First-principles data

DFT (r2SCAN) gives Na2Nb3O6 (space group P-62m) an optical transmission window width above the lowest-energy plasmon of 1.47 eV, a hyperbolic bandwidth of 0.58 eV, a chroma of 9, a L* of 55, a colour coordinate a* of -2 and a CIELAB b* of -9.
r2SCAN+rVV10 gives CuTe (space group F-43m) an optical transmission window width above the lowest-energy plasmon of 0.11 eV, a hyperbolic bandwidth of 0.00 eV, a chroma of 76, a L* of 88, a colour coordinate a* of -9 and a CIELAB b* of 76.
r2SCAN+rVV10 predicts that BaFSbTe3 (space group P4/nmm) has an optical transmission window width above the lowest-energy plasmon of 0.00 eV, a hyperbolic bandwidth of 1.98 eV, a chroma of 2, a L* of 86, a colour coordinate a* of 0.00 and a CIELAB b* of 2.
DFT (r2SCAN) gives MgPd2Sn (space group Fm-3m) an optical transmission window width above the lowest-energy plasmon of 0.00 eV, a hyperbolic bandwidth of 0.00 eV, a chroma of 43, a L* of 65, a colour coordinate a* of 43 and a CIELAB b* of 5.
DFT (r2SCAN) predicts that 2H-S2Ta has an optical transmission window width above the lowest-energy plasmon of 0.27 eV, a hyperbolic bandwidth of 0.46 eV, a chroma of 8, a L* of 56, a colour coordinate a* of 2 and a CIELAB b* of -8.
r2SCAN+rVV10 predicts that Cs2Cu3Se3 (space group Cm) has an optical transmission window width above the lowest-energy plasmon of 0.00 eV, a hyperbolic bandwidth of 1.06 eV, a chroma of 5, a L* of 49, a colour coordinate a* of 2 and a CIELAB b* of -5.
DFT (r2SCAN) gives AcBiTe (space group P4/nmm) an optical transmission window width above the lowest-energy plasmon of 0.00 eV, a hyperbolic bandwidth of 1.56 eV, a chroma of 18, a L* of 54, a colour coordinate a* of 15 and a CIELAB b* of -9.
r2SCAN+D4 gives Cd2Cl5Zr (space group I4/m) an optical transmission window width above the lowest-energy plasmon of 1.93 eV, a hyperbolic bandwidth of 1.50 eV, a chroma of 8, a L* of 42, a colour coordinate a* of 7 and a CIELAB b* of -4.
DFT (r2SCAN) predicts that Se5Y4 (space group I4/m) has an optical transmission window width above the lowest-energy plasmon of 0.66 eV, a hyperbolic bandwidth of 0.00 eV, a chroma of 22, a L* of 36, a colour coordinate a* of 1 and a CIELAB b* of -22.
DFT (r2SCAN) predicts that Ca2Cu2Ga (space group Immm) has an optical transmission window width above the lowest-energy plasmon of 0.00 eV, a hyperbolic bandwidth of 0.00 eV, a chroma of 7, a L* of 85, a colour coordinate a* of -2 and a CIELAB b* of 7.
r2SCAN+rVV10 gives CsPd4Si4 (space group I4/m) an optical transmission window width above the lowest-energy plasmon of 0.00 eV, a hyperbolic bandwidth of 0.00 eV, a chroma of 2, a L* of 75, a colour coordinate a* of -2 and a CIELAB b* of -1.
DFT (r2SCAN) gives Bi2O5Rb2 (space group P4/mmm) an optical transmission window width above the lowest-energy plasmon of 0.00 eV, a hyperbolic bandwidth of 1.53 eV, a chroma of 30, a L* of 50, a colour coordinate a* of 28 and a CIELAB b* of 11.